an O vacancy in amorphous InGaZnO4 of low density (5.24 g/cm³) (mean over samples) was studied in HSE06 (relaxed in HSE06) + transition-state theory with r²SCAN prefactors (remark: a learned potential made the glass; not checked against measurements), where its diffusion activation energy of the defect (charge state +2, 100–400 °C) equals 1.67 eV.

A surface N atom (bonded to 2 H and Si, and to Hf of the adsorbate; donating an H bond to N; 0.1 Å above the adsorbate-free surface's top heavy atom; one of 2 alike) beside the adsorbed product of the step N-H* + N-HfCl3* → (N)2HfCl2* + HCl (earlier: HfCl4 binds at N-H and loses Cl as HCl) on (0001) surface of β-Si$_3$N$_4$ with NH$_2$ and NH coverages of 6.0 and 6.0 nm⁻² (at a coverage of 0.67/nm²) was studied in PBEsol ΔSCF on r²SCAN+rVV10 geometries (remark: its lab check passed, but had no case like this; the product may have lower forms), where its N 1s binding energy (referenced to the vacuum level of the adsorbate-free surface, calibrated to one measured line) equals 402.58 eV and its binding energy offset of the nitrogen 1s photoemission peak from the substrate's own peak equals 2.03 eV.

Within TASK, three-coordinated Ge defect (2 × Ge, 1 × O neighbors) near the interface of Ge(001) with Al$_2$O$_3$ (0.2 Å from the bottom Al$_2$O$_3$/Ge(001) interface (interface 2), on the Ge side) (remark: one site in one model; shallow levels aren't counted) is found to have an equilibrium charge state at E$_F$ = E$_{VBM}$ of Ge of 1 e and a q at E$_F$ = E$_{CBM}$ of Ge of -1 e.

Within CCSD(T)//ωB97X-D3(BJ), gaseous NO2 (name: nitrogen dioxide) (remark: not checked against measurements) is found to have an IE_ad of 9.53 eV, an E(neutral) − E(anion) with both at the neutral equilibrium geometry of 1.30 eV and a negative-ion vertical detachment energy of 2.80 eV.

Within DFT-r2SCAN, Ti diffusion along the Σ9 (114)[1-10] symmetric tilt grain boundary in bcc W (remark: this method missed its lab check) is found to have an E$_{seg}$ relative to the most stable bulk W site (negative = bound) of -0.48 eV.

Within harmonic transition-state theory on r²SCAN+rVV10//rev-vdW-DF2, the reaction Rh(acac)* + H* → Rh* + Hacac* on Al/Rh-terminated RhAl(110) (Hacac: acetylacetone (enol), acac: acetylacetonate) (remark: the same calculation in rev-vdW-DF2 missed its lab check on barriers; a much lower path may exist; an earlier saddle may be higher) is found to have a log10 of the forward rate constant in s⁻¹ at 200 °C, per site at unit coverages of -7.8, a log10 of the forward rate constant in s⁻¹ at 300 °C, per site at unit coverages of -4.0, a log10 of the forward rate constant in s⁻¹ at 400 °C, per site at unit coverages of -1.2 and a log10 of the reverse rate coefficient in s⁻¹ per surface site at 300 °C, for unit coverages of the reacting species of 7.4.

Within DFT-r2SCAN, substitutional Co solute on the Cd site at the (0001) deformation fault (I2) in CdSe (#186) (charge state 0) is found to have a magnetic moment of the cobalt atom on the lattice site closest to the fault of 2.49 Bohr magnetons and a μ(Co) far from the fault of 2.50 Bohr magnetons.

Within r²SCAN+rVV10, rs-GaN doped with 6.25 cat.% Ca and compensated by V_N on 2.08% of the N sites (σ = 0, single SQS configuration, Ga$_{45}$Ca$_3$N$_{47}$) (remark: not checked against measurements) is found to have a lattice parameter a of 4.295 Å.

Within PBEsol on HSE06 geometries, B on C's site next to F on C's site in 4H-SiC (P63mc) (4H polytype, charge +1, spin 1/2, on the quasi-cubic site of C and the quasi-cubic site of C, about C1 symmetry, nucleus: Si with 3 C at 1.84 to 1.86 Å, with the most spin) (remark: this charge is never the stable one) is found to have a net unpaired spin inside the atomic Voronoi polyhedron of 0.275 electrons.

Within RPBE, the exchange of a host Hf atom with a neighboring Hf vacancy in HfAl (#63) (d = 3.25 Å, Δ(x, y, z) = (1, 0, 0) in fractional coordinates) (remark: not checked against measurements) is found to have a migration barrier of 2.31 eV.

Within r²SCAN + T-matrix and Boltzmann transport, the $\mathrm{H_{i}}$ defect in diamond cubic Si (#227) (q = +1, n$_{def}$ = 1 × 10²⁰ cm⁻³, no scattering by free carriers) (remark: this method missed its lab check on dopants that give free carriers; rough, as an atom is too loosely held to be harmonic) is found to have a phonon thermal conductivity at 200 K of 209 W/(m K), a phonon thermal conductivity at 400 K of 91.5 W/(m K) and a phonon thermal conductivity at 600 K of 59.0 W/(m K).

the reaction Ru(chd)(CO)3* + O* → Ru(chd)(CO)2* + CO2* on Ru(0001) precovered with 7.5 O per nm² (1.59 nm² cell, chd: 1,3-cyclohexadiene) was studied in harmonic transition-state theory on rev-vdW-DF2 (remark: this method missed its lab check on clean surfaces' barriers; the barrier may be too low, as DFT didn't follow the whole path; DFT didn't follow the whole path; may be too fast, as any rise to the separated fragments isn't counted), where its log10 of the forward rate constant in s⁻¹ at 200 °C, per site at unit coverages equals -8.7, its log10 of the forward rate constant in s⁻¹ at 300 °C, per site at unit coverages equals -4.9 and its log10 of the forward rate constant in s⁻¹ at 400 °C, per site at unit coverages equals -2.1.

Within HISS, interstitial O in amorphous In-Ga-Zn oxide (In:Ga:Zn = 1:1:2) (at a site where it rests at charge 0 as a peroxide ion, with O bonded to Ga at 2.13 Å, Zn at 2.16 Å, In at 2.22 Å, and O bonded to Ga at 1.91 Å, Zn at 2.10 Å, Zn at 2.11 Å) (remark: a learned potential made the glass; not checked against measurements, and a related check on crystals missed; one site in one model; includes a lasting rearrangement of the glass) is found to have a (0/2-) transition level below the conduction band of 1.44 eV and a (0/2-) transition level above the valence band of 1.89 eV.

Hf$_{0.5}$Zr$_{0.5}$O$_2$:La,Nb (12.5 and 12.5 cat%, respectively) in the monoclinic P21/c phase (σ = 0, single SQS configuration, Hf$_{12}$Zr$_{12}$La$_4$Nb$_4$O$_{64}$) was studied in DFT-r2SCAN, where its average clamped static dielectric constant equals 24.7, its smallest eigenvalue of the static ε$_r$ tensor at zero strain change equals 18.3, its middle eigenvalue of the static dielectric tensor at fixed strain equals 24.4 and its largest principal static relative permittivity ε^S equals 31.4.

Within rev-vdW-DF2, CF$_3$C(O)O on Cu(111) is found to have a sum of net atomic Bader charges over the adsorbate of -0.68 e, an adsorption-induced work function change at a coverage of one adsorbate per 0.9 nm² of 0.64 eV and a highest harmonic wavenumber of the adsorbate of 1559 1/cm.

An O atom (in ClMoO2; bonded to Mo; one of 2 alike) of the adsorbed product of the step Ge-H* + MoO2Cl2 → Ge-MoO2Cl* + HCl on (2×1)-reconstructed Ge(100) surface with each dimer atom capped by one H (at a coverage of 0.78/nm²) was studied in r²SCAN on r²SCAN+rVV10 geometries (remark: the product may have lower forms), where its Bader charge on O in the ground state equals -0.82 e.

Within scalar-relativistic r²SCAN, the Tc + Lu system (two neutral atoms in free space) (lowest electronic state found, unrestricted calculation) (remark: spin-contaminated, so the true ground state's may differ) is found to have a net unpaired electron count at an internuclear distance of 0.4 Å of 0.00.

Within CCSD(T)//PBE0-D3(BJ), the gas-phase reaction [SnF4]2 → 2 SnF4 is found to have a ΔH$_{diss}$(298 K) of 70.9 kJ/mol.

Within r²SCAN+rVV10, the reaction [C6H6N]* + Ru(dmbd)(CO)3 → [C6H6N]Ru(dmbd)(CO)2* + CO (Ru(dmbd)(CO)3 = tricarbonyl(2,3-dimethylbutadiene)ruthenium) at a full inhibitor layer of aniline (bound by aniline → C6H6N* + ½ H2; 4.5 per nm²), less one molecule per cell, on bare (100) face of TiN (in-plane cell area 1.78 nm²) (remark: an unconfirmed saddle) is found to have a Bader charge on the reacting N atom in the transition state of -1.22 e, a Bader charge on the reacting Ru atom in the transition state of 0.99 e and a Bader charge on the reacting C atom in the transition state of 1.11 e.

Within DFT-r2SCAN, In_Ga at the (0001) I1 stacking fault in GaN (#186) (charge state 0) (remark: not checked against measurements) is found to have a ΔE$_{seg}$ (site adjacent to the fault plane, nearest position, negative = segregation favored) of -0.003 eV and a Δγ per 1% of sites (dilute random solution estimate) of 0.4 mJ/m².

An O atom (bonded to 2 Si at 1.62 to 1.64 Å with an angle of 117°; 2.5 Å into the amorphous SiO2 from the Si/SiO2 interface at the channel's lower face) in a stack of film of Al$_2$O$_3$ on SiO$_2$-covered Si(001) was studied in DFT-HSE06 (remark: one small model of the interface), where its oxygen partial atomic charge (IAO scheme, ground state) equals -0.90 e.

Within B3LYP-D4/C-PCM, the first intermediate in the aqueous cleavage of the In-O bond of [In(OH)3-OSi(OH)3]⁻ (a cluster model of a silicate of In) by H3PO4 (3 further explicit waters, etchant at 1 mol/L, a path on which the metal first binds the new group; at this point: with the bond whole and a new group other than water on the metal) is found to have an In–O(leaving group) distance of 2.109 Å.

Within r²SCAN+rVV10, wurtzite Al0.75Sc0.25N with C on 4.17% of the anion sites and O on 4.17% of the anion sites (stress-free, one quasi-random Al36Sc12C2N44O2 cell) (remark: this method missed its lab check) is found to have a k_t² of 17.5 %.

the gas-phase reaction Pt(MeCp)Me3 → Pt(MeCp)Me2 + Me was studied in a collision-limit estimate on PBE0-D3(BJ) (remark: not checked against measurements), where its upper-limit estimate of log10(k$_∞$ / s⁻¹) at T = 200 °C equals -4.2, its upper-limit estimate of log10(k$_∞$ / s⁻¹) at T = 300 °C equals -0.2 and its upper-limit estimate of log10(k$_∞$ / s⁻¹) at T = 400 °C equals 2.7.